r²SCAN+D3(BJ) predicts that HgZn2S2Se [R3m] has an E_f of -0.68 eV atom⁻¹.
GGA-PBEsol predicts that Rb2TiCl4Br2 [I4/mmm] has an E_f of -1.81 eV atom⁻¹.
r²SCAN gives ZrAgAl [I4mm] an E_f of -0.29 eV atom⁻¹.
PET-OMat-S (machine-learned potential) predicts that Zr2VCu3 [R-3m] has an E_f of -0.02 eV atom⁻¹.